Computed values

## triclinic CdAl₂SeTe₃ [P1]
r²SCAN+D3(BJ)-ATM results
⟨ε_∞⟩: 6.763
mean long-wavelength refractive index: 2.600

## Rb2PdClF2Br [Amm2]
GGA-PBEsol results
⟨ε_∞⟩: 3.096
mean long-wavelength refractive index: 1.760

## K3Y2LuTe6 [C2/m]
r²SCAN results
⟨ε_∞⟩: 5.852
mean long-wavelength refractive index: 2.419

## tetragonal AgAu₂PS₄ [I4̄2m]
r²SCAN results
remark: doubtful
⟨ε_∞⟩: 9.711
mean long-wavelength refractive index: 3.116

## tetragonal MgIn₂Se₄ [I4̄]
r²SCAN results
⟨ε_∞⟩: 5.849
mean long-wavelength refractive index: 2.418

## tetragonal Na₃TaSe₄ [I4̄2m], at 3 GPa
r²SCAN+D3(BJ)-ATM results
⟨ε_∞⟩: 3.896
mean long-wavelength refractive index: 1.974
double refraction (n_e − n_o): -0.019

## spinel CaIn₂S₄
r²SCAN results
⟨ε_∞⟩: 5.417
mean long-wavelength refractive index: 2.328
double refraction (n_e − n_o): 0.000

## tetragonal CuAl₂AsSe₂ [I4̄m2]
GGA-PBEsol results
remark: doubtful
⟨ε_∞⟩: 8.956
lattice thermal conductivity κ_⊥ (normal to c) at room temperature: 10.99 W/(m·K)
mean long-wavelength refractive index: 2.993